α-aluminum(III) oxide, complex formed by a chlorine substitutional on oxygen and an oxygen-site vacancy, ground-state structure at each charge state q | hybrid DFT (HSE06) (remark: the supercell may bias an open shell's anisotropy; not checked against measurements) | ΔEf (q = 0) at a hydrostatic volume change ΔV/V0 = -1.5% 333 meV | ΔEf (q = 0) at a hydrostatic volume change ΔV/V0 = +1.5% -336 meV | E_form(ε_biax = -2%) − E_form(ε_biax = 0), (001) plane, q = 0 628 meV | E_form(ε_biax = +2%) − E_form(ε_biax = 0), (001) plane, q = 0 -736 meV | E_form(ε = -1%) − E_form(ε = 0), uniaxial σ ∥ [100], q = 0, lowest-energy orientation 78 meV | E_form(ε = +1%) − E_form(ε = 0), uniaxial σ ∥ [100], q = 0, lowest-energy orientation -152 meV
monoclinic HfO2 (space group P21/c), C on O's site, in its lowest form at each charge | hybrid DFT (HSE06) (remark: not checked against measurements) | formation energy change ΔE_form at the VBM for defect charge -2 and a -1.5% hydrostatic change in cell volume 180 meV | formation energy change ΔE_form at the VBM for defect charge -2 and a +1.5% hydrostatic change in cell volume -136 meV | change in defect formation energy at -2% biaxial strain in the (001) plane for charge state -2, with the Fermi level at the VBM 387 meV | change in defect formation energy at +2% biaxial strain in the (001) plane for charge state -2, with the Fermi level at the VBM -280 meV | strain-induced shift in formation energy for charge state q = -2 with EF at the valence band maximum, uniaxial stress along [100], ε = -1% 133 meV | strain-induced shift in formation energy for charge state q = -2 with EF at the valence band maximum, uniaxial stress along [100], ε = +1% -126 meV
bixbyite In2O3 (space group Ia-3), Se on O's site, in its lowest form at each charge | hybrid DFT (HSE06) (remark: not checked against measurements) | formation energy change ΔE_form at the VBM for defect charge +2 and a -1.5% hydrostatic change in cell volume 295 meV | formation energy change ΔE_form at the VBM for defect charge +2 and a +1.5% hydrostatic change in cell volume -290 meV | formation energy shift for q = +2 at EF = EV under -2% in-plane biaxial strain on (001), energetically preferred orientation 166 meV | formation energy shift for q = +2 at EF = EV under +2% in-plane biaxial strain on (001), energetically preferred orientation -511 meV | formation energy at -1% strain under [110] uniaxial stress relative to the unstrained crystal, charge state +2, energetically most favourable orientation, Fermi level at the valence band maximum -2 meV | formation energy at +1% strain under [110] uniaxial stress relative to the unstrained crystal, charge state +2, energetically most favourable orientation, Fermi level at the valence band maximum -116 meV
rutile germanium(IV) oxide (space group P42/mnm, tetragonal), nickel substitutional on germanium, ground-state structure at each charge state q | hybrid DFT (HSE06) (remark: the supercell may bias an open shell's anisotropy; not checked against measurements) | formation energy change ΔE_form at the VBM for defect charge -2 and a -1.5% hydrostatic change in cell volume 156 meV | formation energy change ΔE_form at the VBM for defect charge -2 and a +1.5% hydrostatic change in cell volume -154 meV | change in defect formation energy at -2% biaxial strain in the (001) plane for charge state -2, with the Fermi level at the VBM 283 meV | change in defect formation energy at +2% biaxial strain in the (001) plane for charge state -2, with the Fermi level at the VBM -228 meV | strain-induced shift in formation energy for charge state q = -2 with EF at the valence band maximum, uniaxial stress along [100], ε = -1% 47 meV | strain-induced shift in formation energy for charge state q = -2 with EF at the valence band maximum, uniaxial stress along [100], ε = +1% -25 meV
InGaZnO4 (indium gallium zinc oxide) (space group P2/m, monoclinic), complex formed by a nitrogen substitutional on oxygen and a tin substitutional on indium, cation-ordered cell, minimum-energy defect configuration for every charge state | hybrid DFT (HSE06) (remark: not checked against measurements) | ΔEf (q = 0) at a hydrostatic volume change ΔV/V0 = -1.5% -3 meV | ΔEf (q = 0) at a hydrostatic volume change ΔV/V0 = +1.5% 1 meV | E_form(ε_biax = -2%) − E_form(ε_biax = 0), (001) plane, q = 0 -99 meV | E_form(ε_biax = +2%) − E_form(ε_biax = 0), (001) plane, q = 0 99 meV | ΔE^f (q = 0, σ ∥ [100], ε = -1%) -17 meV | ΔE^f (q = 0, σ ∥ [100], ε = +1%) 18 meV
4H-SiC (space group P63mc), interstitial O next to interstitial O, in its lowest form at each charge | hybrid DFT (HSE06) (remark: not checked against measurements) | formation energy change ΔE_form at the VBM for defect charge -2 and a -1.5% hydrostatic change in cell volume 380 meV | formation energy change ΔE_form at the VBM for defect charge -2 and a +1.5% hydrostatic change in cell volume -371 meV | change in defect formation energy at -2% biaxial strain in the (001) plane for charge state -2, with the Fermi level at the VBM 944 meV | change in defect formation energy at +2% biaxial strain in the (001) plane for charge state -2, with the Fermi level at the VBM -1259 meV | formation energy at -1% strain under [100] uniaxial stress relative to the unstrained crystal, charge state -2, energetically most favourable orientation, Fermi level at the valence band maximum -45 meV | formation energy at +1% strain under [100] uniaxial stress relative to the unstrained crystal, charge state -2, energetically most favourable orientation, Fermi level at the valence band maximum -348 meV
Si (elemental silicon), complex formed by substitutional arsenic and substitutional arsenic, ground-state structure at each charge state q | hybrid DFT (HSE06) (remark: the pair may not be bound) | formation energy change ΔE_form at the VBM for defect charge +1 and a -1.5% hydrostatic change in cell volume 58 meV | formation energy change ΔE_form at the VBM for defect charge +1 and a +1.5% hydrostatic change in cell volume -58 meV | formation energy shift for q = +1 at EF = EV under -2% in-plane biaxial strain on (001), energetically preferred orientation 164 meV | formation energy shift for q = +1 at EF = EV under +2% in-plane biaxial strain on (001), energetically preferred orientation 45 meV | formation energy at -1% strain under [110] uniaxial stress relative to the unstrained crystal, charge state +1, energetically most favourable orientation, Fermi level at the valence band maximum 64 meV | formation energy at +1% strain under [110] uniaxial stress relative to the unstrained crystal, charge state +1, energetically most favourable orientation, Fermi level at the valence band maximum -21 meV
α-quartz SiO2 (space group P3221), C on O's site next to interstitial H, in its lowest form at each charge | hybrid DFT (HSE06) (remark: not checked against measurements) | formation energy change ΔE_form at the VBM for defect charge +1 and a -1.5% hydrostatic change in cell volume 13 meV | formation energy change ΔE_form at the VBM for defect charge +1 and a +1.5% hydrostatic change in cell volume -9 meV | change in defect formation energy at -2% biaxial strain in the (001) plane for charge state +1, with the Fermi level at the VBM 17 meV | formation energy at -1% strain under [100] uniaxial stress relative to the unstrained crystal, charge state +1, energetically most favourable orientation, Fermi level at the valence band maximum -13 meV | formation energy at +1% strain under [100] uniaxial stress relative to the unstrained crystal, charge state +1, energetically most favourable orientation, Fermi level at the valence band maximum -12 meV
wurtzite AlN (space group P63mc), Li on Al's site next to a vacancy of N, in its lowest form at each charge | hybrid DFT (HSE06) (remark: not checked against measurements) | formation energy change ΔE_form at the VBM for defect charge -1 and a -1.5% hydrostatic change in cell volume 4 meV | formation energy change ΔE_form at the VBM for defect charge -1 and a +1.5% hydrostatic change in cell volume -20 meV | change in defect formation energy at -2% biaxial strain in the (001) plane for charge state -1, with the Fermi level at the VBM 196 meV | change in defect formation energy at +2% biaxial strain in the (001) plane for charge state -1, with the Fermi level at the VBM -326 meV | formation energy at -1% strain under [100] uniaxial stress relative to the unstrained crystal, charge state -1, energetically most favourable orientation, Fermi level at the valence band maximum 28 meV | formation energy at +1% strain under [100] uniaxial stress relative to the unstrained crystal, charge state -1, energetically most favourable orientation, Fermi level at the valence band maximum -63 meV
wurtzite GaN (space group P63mc), P on N's site next to a vacancy of N, in its lowest form at each charge | hybrid DFT (HSE06) (remark: not checked against measurements) | ΔEf (q = 0) at a hydrostatic volume change ΔV/V0 = -1.5% 222 meV | ΔEf (q = 0) at a hydrostatic volume change ΔV/V0 = +1.5% -227 meV | E_form(ε_biax = -2%) − E_form(ε_biax = 0), (001) plane, q = 0 332 meV | E_form(ε_biax = +2%) − E_form(ε_biax = 0), (001) plane, q = 0 -448 meV | E_form(ε = -1%) − E_form(ε = 0), uniaxial σ ∥ [100], q = 0, lowest-energy orientation 9 meV | E_form(ε = +1%) − E_form(ε = 0), uniaxial σ ∥ [100], q = 0, lowest-energy orientation -98 meV
β-trisilicon tetranitride, platinum substitutional on silicon, ground-state structure at each charge state q | hybrid DFT (HSE06) (remark: the supercell may bias an open shell's anisotropy; not checked against measurements) | formation energy change ΔE_form at the VBM for defect charge -1 and a -1.5% hydrostatic change in cell volume 179 meV | formation energy change ΔE_form at the VBM for defect charge -1 and a +1.5% hydrostatic change in cell volume -188 meV | change in defect formation energy at -2% biaxial strain in the (001) plane for charge state -1, with the Fermi level at the VBM 248 meV | change in defect formation energy at +2% biaxial strain in the (001) plane for charge state -1, with the Fermi level at the VBM -419 meV | formation energy at -1% strain under [100] uniaxial stress relative to the unstrained crystal, charge state -1, energetically most favourable orientation, Fermi level at the valence band maximum -59 meV | formation energy at +1% strain under [100] uniaxial stress relative to the unstrained crystal, charge state -1, energetically most favourable orientation, Fermi level at the valence band maximum -216 meV
A-type lanthanum sesquioxide, complex formed by a lanthanum-site vacancy and an oxygen-site vacancy, ground-state structure at each charge state q | hybrid DFT (HSE06) (remark: not checked against measurements) | formation energy change ΔE_form at the VBM for defect charge -1 and a -1.5% hydrostatic change in cell volume 86 meV | formation energy change ΔE_form at the VBM for defect charge -1 and a +1.5% hydrostatic change in cell volume -119 meV | change in defect formation energy at -2% biaxial strain in the (001) plane for charge state -1, with the Fermi level at the VBM -24 meV | change in defect formation energy at +2% biaxial strain in the (001) plane for charge state -1, with the Fermi level at the VBM -317 meV | formation energy at -1% strain under [100] uniaxial stress relative to the unstrained crystal, charge state -1, energetically most favourable orientation, Fermi level at the valence band maximum -41 meV | formation energy at +1% strain under [100] uniaxial stress relative to the unstrained crystal, charge state -1, energetically most favourable orientation, Fermi level at the valence band maximum -40 meV
beta-gallium sesquioxide, niobium substitutional on gallium, ground-state structure at each charge state q | hybrid DFT (HSE06) (remark: not checked against measurements) | formation energy change ΔE_form at the VBM for defect charge +2 and a -1.5% hydrostatic change in cell volume 101 meV | formation energy change ΔE_form at the VBM for defect charge +2 and a +1.5% hydrostatic change in cell volume -100 meV | change in defect formation energy at -2% biaxial strain in the (001) plane for charge state +2, with the Fermi level at the VBM 146 meV | change in defect formation energy at +2% biaxial strain in the (001) plane for charge state +2, with the Fermi level at the VBM 37 meV | strain-induced shift in formation energy for charge state q = +2 with EF at the valence band maximum, uniaxial stress along [100], ε = -1% -7 meV | strain-induced shift in formation energy for charge state q = +2 with EF at the valence band maximum, uniaxial stress along [100], ε = +1% 10 meV
zinc-blende SiGe, complex formed by interstitial hydrogen and interstitial oxygen, ordered alloy, lowest-energy configuration for each charge state | hybrid DFT (HSE06) (remark: not checked against measurements) | formation energy change ΔE_form at the VBM for defect charge +1 and a -1.5% hydrostatic change in cell volume 134 meV | formation energy change ΔE_form at the VBM for defect charge +1 and a +1.5% hydrostatic change in cell volume -130 meV | formation energy shift for q = +1 at EF = EV under -2% in-plane biaxial strain on (001), energetically preferred orientation 313 meV | formation energy shift for q = +1 at EF = EV under +2% in-plane biaxial strain on (001), energetically preferred orientation -68 meV | formation energy at -1% strain under [110] uniaxial stress relative to the unstrained crystal, charge state +1, energetically most favourable orientation, Fermi level at the valence band maximum 74 meV | formation energy at +1% strain under [110] uniaxial stress relative to the unstrained crystal, charge state +1, energetically most favourable orientation, Fermi level at the valence band maximum -65 meV
GaP (gallium monophosphide), complex formed by a magnesium substitutional on gallium and interstitial hydrogen, ground-state structure at each charge state q | hybrid DFT (HSE06) (remark: not checked against measurements) | ΔEf (q = 0) at a hydrostatic volume change ΔV/V0 = -1.5% 127 meV | ΔEf (q = 0) at a hydrostatic volume change ΔV/V0 = +1.5% -125 meV | E_form(ε = +1%) − E_form(ε = 0), uniaxial σ ∥ [110], q = 0, lowest-energy orientation -50 meV
TiN (titanium(III) nitride), silicon substitutional on titanium | DFT (PBEsol) (remark: not checked against measurements) | formation energy change ΔE_form for a -1.5% hydrostatic change in cell volume -71 meV | formation energy change ΔE_form for a +1.5% hydrostatic change in cell volume 64 meV | strain-induced change in formation energy, (001) biaxial strain of -2% -187 meV | strain-induced change in formation energy, (001) biaxial strain of +2% 105 meV | ΔE^f (σ ∥ [100], ε = -1%) -35 meV | ΔE^f (σ ∥ [100], ε = +1%) 25 meV